Calculated properties

| Crystal | System | Theory | Remark | Result |
|---|---|---|---|---|
| electron-induced heterolytic cleavage BH2(CO) → BH(CO)⁺ + H⁻ in the gas phase | - | CCSD(T)//ωB97X-D3(BJ) | not checked against measurements | thermodynamic threshold energy at 0 K 12.29 eV |
| wurtzite-type AlN(0001) capacitor with C-terminated TaC(111) electrodes at zero bias | 8 cation layers, mismatch taken up by straining the rock-salt TaC, abrupt interfaces, no domain walls | r2SCAN+rVV10 | not checked against measurements | ratio of the out-of-plane polarization in the middle of the film to that of the bulk 103 % |